Calculated properties

With TASK on r2SCAN+rVV10 geometries, we obtain for a shorted capacitor of wurtzite Al0.67Sc0.33N (0001) between Ru(0001) electrodes (8 cation planes thick, ordered alloy with zigzag chains of the rarer cation, hcp Ru strained to fit the film, abrupt single-domain model, with 2/3 N added for each outermost cation at its top interface, polarized toward the top interface) (remark: the same calculation in HSE06 missed its lab check) an electron barrier (interface that the polarization points away from) of 1.83 eV, an electron barrier (interface that the polarization points toward) of 2.55 eV, a hole barrier (interface that the polarization points away from) of 2.15 eV and a hole barrier (interface that the polarization points toward) of 1.42 eV.